Computed values

Compound	Symmetry	System	Functional	Result	measured
Ag	Fm-3m	Zn migration by the vacancy mechanism, fcc, on Ag's site, paired with a vacancy of Ag	r²SCAN	3D migration energy barrier Em 0.50 eV; energy at the top of the highest solute-atom jump 0.37 eV; diffusion activation energy 1.32 eV; energy of vacancy formation 0.86 eV; solute-vacancy binding energy (positive when binding is favorable) 0.04 eV	Ag (Fm-3m): activation energy of diffusion = 1.81 eV (for Zn, dilute impurity)
BeTe	F-43m	F on Te's site, in the growth that favours it most	r2SCAN with HSE06 band edges	energy of formation for net charge +1 with the electron chemical potential at the VBM 1.57 eV; energy of formation for net charge 0 with the electron chemical potential at the VBM 3.37 eV; energy of formation for net charge -1 with the electron chemical potential at the VBM 5.18 eV; energy of formation for net charge -2 with the electron chemical potential at the VBM 7.19 eV; energy of formation for net charge -3 with the electron chemical potential at the VBM 10.70 eV	-